Simulation summary

PBEsol predicts that Co6Ga5Al (Cmmm) has a lowest optical phonon at the zone centre (negative if imaginary) of 116.5 cm⁻¹.
PBEsol gives Zn2Ba3P4 (C2/m, no. 12) a lowest optical phonon at the zone centre (negative if imaginary) of 56.06 cm⁻¹.
SevenNet-l3i5 (machine-learned potential) predicts that AgY4 (I4/mmm, no. 139) has a lowest optical phonon at the zone centre (negative if imaginary) of 50.64 cm⁻¹.
PET-MAD-S 1.6 (machine-learned potential) gives InMgCsAs2 (C2/m, no. 12) a lowest optical phonon at the zone centre (negative if imaginary) of 37.86 cm⁻¹.